First-principles data

At the HSE06 level, the point defect N_i in cubic gallium aluminum phosphide GaAl3P4 (P-43m) (an ordered alloy) shows a distance from the N atom to its nearest neighbour, P (charge +2) of 1.65 Å, a distance from the N atom to its nearest neighbour, P (charge +1) of 1.61 Å, a distance from the N atom to its nearest neighbour, P (charge 0) of 1.65 Å and a distance from the N atom to its nearest neighbour, P (charge -1) of 1.71 Å.